DFT results

Compound & Symmetry & Method & Remark & Average electron effective mass [m0] \\
\hline
CaCrF6In & No. 149 & r2SCAN & - & 1.98 \\
K2PtO2 & Cmc21 & r2SCAN & doubtful & 1.89 \\
AlAs7In6 & No. 160 & r2SCAN & - & 0.02 \\
calcium disulphide & No. 140 & PBEsol & - & 0.56 \\
Br4InKRb2 & No. 10 & r2SCAN+rVV10+SOC & - & 0.58 \\
At4CdMg & No. 88 & rVV10 & - & 0.15 \\
AuClI2Li4 & No. 10 & r2SCAN & - & 0.29 \\
Cs2Li2OIBr & I4mm & HSE06 & - & 0.38 \\